Computed values

We ran PBEsol on r²SCAN geometries on an added Re atom in a-Ni50Zr50 (seeded in the largest open-volume sites and relaxed, site-averaged) (remark: not checked against measurements; a learned potential made the glass) and found that its dissolution energy relative to bulk Re is 0.50 eV.
When diffusion of the B interstitial or interstitialcy along the Σ3 (111)[1-10] symmetric tilt grain boundary in diamond-cubic Si (charge +1) is calculated with HSE06 (remark: not checked against measurements; no finite-size charge correction; not relaxed in its magnetic state), the energy barrier to migration along [1-10] is 1.04 eV, the energy barrier to migration along [11-2] is 1.04 eV and the minimum migration barrier over directions, relative to the bulk value is 0.28 eV.
When GaEt3 adsorbed on Ge(100)-(2×1), with one Cl on each dimer atom (coverage 0.78 per nm², reacted: split into GaC4H10Cl (with Cl from the surface, on Cl) and C2H5 (on Ge), 1 Ga-C bond opened) is calculated with ωB97M-V//r²SCAN+rVV10 (remark: not checked against measurements; other products may be lower), the energy change on reactive adsorption of the gas-phase molecule (negative if exothermic) is -1.91 eV.
We ran r2SCAN on the 12 O atoms (those within 4 Å of the defect) at an O vacancy holding one H (charge +1; as H on metal; the missing O was bonded to 3 Ga; nearest metals Ga at 1.7 Å, Ga at 2.0 Å, Ga at 2.3 Å, Ga at 3.3 Å and In at 3.5 Å) in amorphous ternary oxide containing indium and gallium in a mole ratio of 1 to 1 (remark: not checked against measurements; a learned potential made the glass; without the cell's charged background, about 0.2 eV higher per unit of positive charge) and found that its mean O 1s binding energy shift in the initial-state approximation, relative to the same atoms without the defect is 0.09 eV.
When Y on Ru's site in RuTi in Pm-3m is calculated with optB86b-vdW on r²SCAN geometries (remark: not checked against measurements; may not be converged with the cell's size), the solution energy of Y relative to bulk Y and bulk Ru is 4.13 eV.
We ran PBE0-D3(BJ)//ωB97X-D3(BJ) on the product complex of the gas-phase ligand exchange Ru(CH3)2Cl2 + Al(CH3)3 → Ru(CH3)3Cl + Al(CH3)2Cl (triplet) (remark: not checked against measurements) and found that its enthalpy at 298 K with respect to the infinitely separated reactants is -157.7 kJ mol⁻¹.
We ran PBEsol on HSE06 geometries on a Si dangling bond (backed by three Si, a centre of the Pb family) with added SH (charge 0; 0.3 Å into the amorphous SiO2 from the interface; nearest its centre are S at 0.8 Å, H at 1.2 Å and Si at 1.5 Å) in a stack of Si(001)–SiO2 interface model 3 (remark: atoms' shifts narrowly missed their lab check; one small model of the interface) and found that its initial-state contribution to the defect-induced Si 2p binding-energy shift ΔEB of an individual atom 4.1 Å from the defect center (algebraically lower of 2 distinct shifts at that distance) is -0.02 eV, its change in Si 2p binding energy on introducing the defect (initial-state model, single atom, higher in value of 2 kinds of site 4.1 Å from the defect centre) is 0.04 eV, its initial-state O 1s BE with the defect minus that without it, for one atom 4.1 Å from the defect center is 0.05 eV, its initial-state O 1s BE with the defect minus that without it, for one atom 4.2 Å from the defect center is 0.03 eV, its initial-state O 1s BE with the defect minus that without it, for one atom 4.3 Å from the defect center is 0.01 eV and its initial-state Si 2p BE with the defect minus that without it, for one atom 4.6 Å from the defect center is 0.03 eV.
We ran ωB97M-V/SMD//B3LYP-D4 on the fifth transition state in the aqueous cleavage of the Si-O bond of SiF3-OZr(OH)3 (a cluster model of a silicate of Zr) by HF (3 further explicit waters, etchant at 1 mol/L, associative path; at this point: Si-O breaks) and found that its WBI(Si–O_leaving) is 0.09, its IAO partial charge of the central Si is 2.03 e and its IAO partial charge of the leaving oxygen atom is -0.83 e.
We ran optB88-vdW//rev-vdW-DF2 on the reaction Si2H6* + Cl* → SiH3SiH2* + HCl* on Si-terminated NbSi2(10-12) precovered with 9.1 Cl per nm² (in-plane cell area 1.53 nm²) (remark: not checked against measurements; the surface itself rearranges; the layer rearranges into a lower form than its reference; an adsorbed state may be short-lived; it may split as it lands; the layer rearranges into a higher form than its reference, and a lower one may exist; the layer has a lower arrangement that the search missed; the search may have missed a lower arrangement of the layer; may include a further rebuilding of the surface) and found that its reaction energy for separately adsorbed reactants and products is 1.48 eV.
When the F_O-Ga_Zr complex in monoclinic zirconium oxide (charge -2, on the O site with 3 Zr at 2.05 to 2.16 Å, atom: Zr with 6 O at 2.05 to 2.25 Å and 1 F at 2.21 Å, 2.2 Å from the defect) is calculated with HSE06 ΔSCF on r²SCAN geometries (remark: such values missed their lab check, which had only other elements), the Zr 3d core-level binding energy shift from the defect-free crystal is -0.70 eV.
We ran r2SCAN on an O atom (bonded to 3 In and 1 Zn; 2.74 Å from the defect) at interstitial H (charge +1; as a hydroxyl; nearest metals Zn at 2.4 Å, In at 2.5 Å, In at 2.6 Å, In at 2.7 Å and Zn at 2.8 Å) in amorphous ternary oxide containing indium and zinc in a mole ratio of 2 to 1 (remark: such values missed their lab check; a learned potential made the glass) and found that its nuclear quadrupole coupling constant C_Q of ¹⁷O is 3.49 MHz and its asymmetry parameter η of the electric field gradient tensor is 0.79.
When the band of the C-H stretch of CH bonded to three C (the lower in wavenumber of 2 such; one mode per cell) at the reacting site after the step C-H* + Hf(NMe2)4 → C-Hf(NMe2)3* + HNMe2 on diamond(111) with each topmost C atom bonded to one H atom (in-plane cell area of 0.9 nm²) is calculated with PBEsol (remark: not checked against measurements; the product may have lower forms; rough, from few k-points), the in-plane infrared intensity Ix + Iy per cell is 13 km/mol.
When Al on La's site next to interstitial O in hexagonal La2O3 in P-3m1 (charge +1, spin 1/2, about C1 symmetry, nucleus: O with 1 Al at 1.83 Å and 3 La at 2.49 to 2.58 Å, 2.4 Å from the atom with the most spin) is calculated with HSE06, the spin-up minus spin-down p occupation in the atom's PAW sphere is 0.095 electrons.
When N2H4(ads) → NH2NH(ads) + H(ads) on acetylacetonate-covered Mo(321) (1.8 ligands/nm²) (1.67 nm² cell, acac: acetylacetonate) is calculated with optB88-vdW//rev-vdW-DF2 (remark: the same calculation in rev-vdW-DF2 missed its lab check on clean surfaces' barriers; the layer has a lower arrangement that the search missed), the intrinsic activation energy of the surface step, from the adsorbed reactant is 0.58 eV and the reverse barrier referenced to the products adsorbed separately is 1.69 eV.
We ran RPBE//r²SCAN+rVV10 on the etch step *In + *OH + HBr(g) → *In-Br + H2O(g) (HBr turning OH into H2O) on hydroxylated bixbyite In2O3(111) (3.4 bridging OH nm⁻²) (simulation cell of 1.78 nm²) (remark: not checked against measurements; a better way to the gas may need less) and found that its desorption energy of the gas-phase product is 0.55 eV.
We ran r²SCAN ΔSCF on r²SCAN+rVV10 geometries on an N atom (in C16H41HfN4; bonded to H, 2 C and Hf) of reacted Hf(NEt2)4 (turned into C16H41HfN4 (with H from the slab, on O)) on hydroxylated monoclinic HfO2(-111), with 2.3 terminal OH and 2.3 bridging OH per nm² (coverage 0.57 per nm²) (remark: not checked against measurements; other products may be lower) and found that its core-level N 1s binding-energy shift relative to N bonded to 2 C and Hf in gaseous Hf(NEt2)4 is 1.79 eV, its initial-state part of the N 1s shift (relative to N bonded to 2 C and Hf in gaseous Hf(NEt2)4) is 2.18 eV and its final-state (screening) part of the N 1s shift (relative to N bonded to 2 C and Hf in gaseous Hf(NEt2)4) is -0.39 eV.